Computed values

[r2SCAN] La2MgSiO6 (R-3): lattice parameter a = 5.399 angstrom, lattice constant c = 13.14 angstrom, calculated density = 6.399 g cm⁻³, mean nearest-neighbour distance = 1.961 angstrom
[r2SCAN] Cs2TiIBr4Cl (I4mm): mh* (harmonic average over directions) = 0.906 m0, largest normal-mode wavenumber at the simulation cell's Brillouin-zone center = 314.5 1/cm, Cs2TiBr4Cl2–Cs2TiI2Br4 mixing energy (I4/mmm endmembers as reference) = 4.745 meV/atom
[r2SCAN] Mo5WN3 (P3m1): density of states within about 0.2 eV of the Fermi energy = 0.525 states/eV per atom
[r2SCAN] chalcopyrite ZnSiN2: lattice parameter a = 4.444 angstrom, lattice constant c = 8.300 angstrom, calculated density = 4.923 g cm⁻³, mean nearest-neighbour distance = 1.820 angstrom, shortest bond length from N to its first coordination sphere = 1.746 angstrom, first-shell N bond distance (max.) = 1.746 angstrom
[HSEsol] V6SiAs (Pm-3): calculated band-gap energy = 0.00 eV
[AM05] CrHf2N3 (Immm), ε_biax = +0.75% in the (001) plane: density of states within about 0.2 eV of the Fermi energy = 0.309 states/eV per atom, DOS spin polarization near EF = -21.66 %, highest spin moment of any atom = 2.420 μ_B
[HSE06] GaY3Se2 (Immm), ε_biax = +2% in the (001) plane: atomic volume = 25.2 Å^3/atom
[SevenNet-0 (machine-learned potential)] CuIn (P63/mmc) (remark: without LO-TO splitting): highest-frequency Γ mode without LO–TO splitting = 222 1/cm
[HSE06] AlInLaGe2 (P3m1): atomic volume = 24.3 Å^3/atom
[PBEsol] hcp Ru (P63/mmc), -2% uniaxial strain along [1-100] (remark: doubtful): E(ε) − E(0) = 9.195 meV/atom
[PBEsol] Ga2Fe2YC (P4/mmm), ε_biax = +3% in the (001) plane: atomic volume = 13.7 Å^3/atom
[r2SCAN] Ag2TaAsO6 (P-1): calculated density = 6.523 g cm⁻³, mean nearest-neighbour distance = 1.843 angstrom, lattice parameter a = 6.459 angstrom, cell length b = 6.681 angstrom, lattice constant c = 7.409 angstrom, ⟨d⟩ from the Ta site to its 4 NNs = 1.942 angstrom
[HSE06] Hg2Y (P6/mmm): calculated band-gap energy = 0.00 eV
[optB86b-vdW] ScLa2Ge2 (Immm) (remark: doubtful: it includes the strain energy of another functional's geometry): formation energy per atom = -0.79 eV atom⁻¹
[HSE06] LaAu5 (P4/mmm) (remark: without LO-TO splitting): highest-frequency Γ mode without LO–TO splitting = 125 1/cm
[HSE06] Sc4PdNi2Cu (R-3m), +1% biaxial strain in the (10-10) plane: calculated band-gap energy = 0.00 eV
[HISS] Zn2Sn2BiP2As (C2): mh* (harmonic average over directions) = 0.142 m0, Zn2Sn2P3As–Zn2Sn2Bi3As mixing energy (C2 endmembers as reference) = 44.76 meV/atom
[r2SCAN] Be2PN3 (Cmc21), -0.75% [001] uniaxial strain: first-shell N bond distance (max.) = 1.836 angstrom, mean strain normal to the load axis = 0.090 %
[PBEsol] LuAcNa2Te4 (P2/m): low-frequency dielectric constant = 16.6
[PET-OMat-S (machine-learned potential)] TaV3CN3 (P4mm): minimum optical phonon frequency ω_min at the Γ point (imaginary modes negative) = -49.07 1/cm
[r2SCAN] WTa2O8 (Cm): minimum optical phonon frequency ω_min at the Γ point (imaginary modes negative) = -185.7 1/cm, average high-frequency dielectric constant = 5.053, orientationally averaged refractive index in the long-wavelength limit = 2.248
[TASK] Cu2YLaO2Te2 (P4mm): calculated band-gap energy = 2.04 eV
[HSE06] SrCuGa2Sn (Imm2), on the lattice of SrAuGa2Sn: calculated band-gap energy = 0.00 eV
[r2SCAN+D3(BJ)] Al4Ga3As7 (R3m): formation energy per atom = -0.53 eV atom⁻¹
[PBEsol] AuK4RbAs2 (R-3m) (remark: doubtful): low-frequency dielectric constant = 15.2
[MS-PBEl] L12 Pt3Zr (Pm-3m): formation energy per atom = -1.10 eV atom⁻¹ [observed: Pt3Zr (P63/mmc): formation enthalpy -552 kJ/mol (298 K)]
[PBEsol] Pd2Ti2GeSi (R3m), ε_biax = +1.2% in the (0001) plane: calculated minimum direct energy gap = 1.179 eV
[PET-MAD-S 1.6+D3(BJ) (machine-learned potential)] MgCdZn2TeSe3 (Cm), +0.75% shear strain between [010] and [001]: E(ε) − E(0) = 0.084 meV/atom, shear stress τ = 0.157 GPa
[SCAN] MgTl2SiSe4 (I-42m), +2% biaxial strain in the (001) plane: atomic volume = 27.6 Å^3/atom
[BLYP] ilmenite-type TiZnO3 (R-3): formation energy per atom = -2.61 eV atom⁻¹ [observed: formation enthalpy -309.1 kcal/mol (298 K)]
[PBEsol] Sc2SSe2 (C2/m) (remark: doubtful): average high-frequency dielectric constant = 10.16, average lattice thermal conductivity at 300 K = 4.930 W/m·K, average κL at 300 K (isotopically pure) = 5.006 W/m·K, orientationally averaged refractive index in the long-wavelength limit = 3.187
[r2SCAN] BaSrSn2Te4 (P2/m): atomic volume = 36.9 Å^3/atom